Calculated properties

[r2SCAN+D3(BJ)+SOC] Hf2NbAg (P4/mmm), (110) facet, 9.5 Å film: mean density of states in a window of roughly ±0.2 eV centred on EF = 1.042 states/eV per atom